DFT results

Calculations on RbKIn2I4 [#10] with r2SCAN+rVV10 yield a formation energy of -1.06 eV/atom.
Calculations on Ac2NI2Cl [#72] with r2SCAN+rVV10 shifted to the HSE06 gap yield a refractive index at 589 nm (along a) of 2.27, a refractive index at 589 nm (along b) of 2.28 and a refractive index at 589 nm (along c) of 2.32.
Calculations on Nb4Ir3Pt [#10] with DFT-r2SCAN (remark: metallic, and in good metals electrons carry most of the heat) yield a bulk over shear modulus of 2.40, a longitudinal sound speed of 5.27 km/s, a transverse sound speed of 2.73 km/s, a mean sound speed of 3.05 km/s, a Debye temperature of 361 K and a minimum lattice thermal conductivity of 0.94 W/(m K).
Calculations on NH4CrF4 [#135] with r2SCAN+U+rVV10 shifted to the HSE06 gap yield a refractive index at long wavelengths of 1.52, an electronic permittivity of 2.30, a refractive index at 589 nm of 1.53, a birefringence at long wavelengths of 0.019, a birefringence at 589 nm of 0.020 and a Abbe number of 69.